* monoclinic BaIrP2O8 (C2/m, no. 12): r²SCAN net magnetization 0.00 Bohr magnetons per atom
* TlCoF3 (Pm-3m): r2SCAN+U net magnetization 0.00 Bohr magnetons per atom